Q: What does r2SCAN+rVV10 give for perovskite CaTiO3 ((110) film at -2% biaxial strain, space group Pnma) (remark: not checked against measurements)?
A: The O-projected weight of the valence band edge is 0.96 and the fractional contribution of titanium to the conduction band edge is 0.94.

Task: estimate the transition-state theory on r2SCAN+rVV10 result for the reaction Ru(tmm)(CO)3 → C7H5O3Ru* + H* (by C-H scission; Ru(tmm)(CO)3 = tricarbonyl(trimethylenemethane)ruthenium) at a full inhibitor layer of acetic acid (bound by AcOH → C2H3O2* + ½ H2; 6.8 per nm²) on bare cobalt(0001) (1.47 nm² surface unit cell, gas-phase pressure of 10 Pa) (remark: not checked against measurements; an unconfirmed saddle; assumes that the H is carried off; the inhibitors move aside, over an unknown barrier; with estimated vibrations).
Answer: log10 of the site-normalised net rate (s⁻¹) at 150 °C, parallel reactions not considered -29.5, log10 of the site-normalised net rate (s⁻¹) at 250 °C, parallel reactions not considered -24.1 and log10 of the site-normalised net rate (s⁻¹) at 350 °C, parallel reactions not considered -20.5